Simulation summary

Formula  Symmetry  Case  Theory  Fundamental gap from Hubbard-corrected PBEsol (PBEsol+U+V) [eV]
Fe₂BaO₄  Cmc2₁, #36  element: Fe  PBEsol+U+V (U and V by linear response)  3.80